Simulation summary

Ti3ZnN (Cmcm), C at the N position, 1/6 substitution by HSE06 hybrid DFT => density of states within about 0.4 eV of the Fermi energy 0.457 states/eV per atom
Y2ZrPd9 (P4/mmm), neutral Pd monovacancy (site 2 of 4), 24-atom supercell by r2SCAN meta-GGA => density of states within about 0.4 eV of the Fermi energy 0.282 states/eV per atom
YPdTl (P31m) by SOGGA => density of states within about 0.4 eV of the Fermi energy 0.622 states/eV per atom
CaYAgAl (F-43m) by HSE12 => density of states within about 0.4 eV of the Fermi energy 0.390 states/eV per atom
Ti5NbC2N4 (P3m1), neutral N monovacancy (site 4 of 4), 48-atom supercell by DFT (PBEsol) => density of states within about 0.4 eV of the Fermi energy 0.336 states/eV per atom
CsCl-type LaAg by SG4 => density of states within about 0.4 eV of the Fermi energy 1.082 states/eV per atom
Sc2AsSb (P6_3/mmc) by DFT (PBEsol) (remark: doubtful) => density of states within about 0.4 eV of the Fermi energy 0.300 states/eV per atom
MnNi2Al3 (P4/mmm), Hg at the Al position (13-fold site), 1/12 substitution by HISS => density of states within about 0.4 eV of the Fermi energy 0.252 states/eV per atom, near-E_F spin polarization 0.53 %, M_tot per cell 15.63 μ_B, maximum spin magnetic moment on a single atom 4.327 μ_B
CaZnIn (P31m), Ga substituting for Zn, 1 in 9 by DFT-LDA => density of states within about 0.4 eV of the Fermi energy 0.550 states/eV per atom
Rh4InSe8 (I-4m2), Cl at the Se position (4-fold site), 1/16 substitution by DFT (PBEsol) => density of states within about 0.4 eV of the Fermi energy 0.451 states/eV per atom
Hf5C3Sn2 (C2/m), neutral Hf vacancy (site 3 of 3), 30-atom cell by vdW-DF3-opt1 => density of states within about 0.4 eV of the Fermi energy 0.310 states/eV per atom
YHfCu4 (P4/mmm), Ag substituting for Cu (10-fold site), 3.12% Ag by r2SCAN meta-GGA => density of states within about 0.4 eV of the Fermi energy 0.360 states/eV per atom
UNi2P2 (I4/mmm), neutral P-on-Ni antisite, 25-atom cell by r2SCAN meta-GGA => density of states within about 0.4 eV of the Fermi energy 0.804 states/eV per atom, near-E_F spin polarization 24.13 %, M_tot per cell 12.06 μ_B, maximum spin magnetic moment on a single atom 2.083 μ_B
V3WAl2C2 (P3m1), Mn at the vanadium position (site 3 of 3), 1/12 substitution by r2SCAN+rVV10 => density of states within about 0.4 eV of the Fermi energy 0.531 states/eV per atom, near-E_F spin polarization -1.83 %, maximum spin magnetic moment on a single atom 2.753 μ_B
Sn3CuO4, F substituting for O (next to 4 Sn) in a sheet, 1 in 16 by r2SCAN meta-GGA => density of states within about 0.4 eV of the Fermi energy 0.145 states/eV per atom
CaCu2O3 (Pmmn), Sc at the Ca position, 1/8 substitution by DFT-LDA => density of states within about 0.4 eV of the Fermi energy 0.299 states/eV per atom